DFT results

[r2SCAN+rVV10] amorphous HfO2 film surface with an areal OH density of 6.7/nm², reaction C8H18O3P* + H2O → OctPO3H2 + OH* at a full inhibitor layer of octylphosphonic acid (bound by OctPO3H2 + OH* → PC8H17O3* + H* + H2O; 5.0 per nm²), simulation cell cross-section 1.19 nm² (remark: one patch of a glass that a learned potential made; other bonds change too): product-state length of the newly formed O–Hf bond = 2.11 Å